DFT results

formula, case, theory, remark, result
4H-silicon carbide, "O_C-V_C complex, hk configuration on C sites, total magnetic moment 0 μ_B for q = +2 and 1 μ_B for q = +1", HSE06 + one-dimensional multiphonon theory, "such values missed their lab check badly, and real capture can be far faster", "direct multiphonon hole capture cross-section at room temperature, charge state +1 1.5e-19 cm²; direct multiphonon hole capture cross-section at 150 K, charge state +1 1.4e-20 cm²; direct multiphonon hole capture cross-section at 450 K, charge state +1 6.8e-19 cm²; hole capture coefficient C_p at room temperature by direct multiphonon capture, initial charge state +1 1.4e-12 cm³/s; thermal activation energy of σ_p near 300 K, hole capture by the defect in charge state +1 0.09 eV"
a-SiO2 terminated by OH at an areal density of 4.1 nm⁻², "band of the Si-O stretch of OH bonded to Si (mixed with the motion of the slab's own bonds; 4 modes per cell) at the reacting site after the step O-H* + SiMe3(NEt2) → O-SiMe2(NEt2)* + CH4, 1.5 nm² surface cell", r²SCAN+rVV10, "such values missed their lab check in r2SCAN+rVV10; one small patch, and a learned potential made the glass; the product may have lower forms", harmonic band position averaged over modes with intensities as weights 961 1/cm; ω_harm (D in place of H) 913 1/cm
β-gallium(III) oxide, "Be_Ga-Sn_Ga complex, charge +1, spin 1/2, on the Ga site with 4 O at a mean 1.84 Å and the Ga site with 6 O at a mean 2.00 Å, about Cs symmetry, nucleus: Be with 3 O at 1.59 to 1.67 Å, part of the defect, 1.95 Å from the atom with the most spin", r²SCAN on HSE06 geometries, -, ⁹Be Fermi contact parameter 2.87 MHz; ⁹Be dipolar HFC constant A_dip (A∥ = A_iso + 2A_dip) -0.92 MHz; ⁹Be quadrupole coupling constant 1.13 MHz; net spin within the atom's Voronoi cell -0.008 electrons
Si3N4 capped with SiO2, "Si atom (bonded to 2 O at 1.61 to 1.64 Å, 1 N at 1.70 Å and 1 Si at 2.42 Å; 1.3 Å from the defect's centre; 0.1 Å into the amorphous Si3N4 from the interface) at an O vacancy (charge -1; spin moment 1 μB; 0.3 Å into the amorphous Si3N4 from the interface) in a stack", HSE06 ΔSCF, atoms' shifts narrowly missed their lab check; one small model of the interface; the mean of any spin-split line; the carrier is trapped on other atoms nearby; the frozen core made Si's shifts 12% too large in test molecules, Si 2p BE shift vs. the same atom without the defect -1.49 eV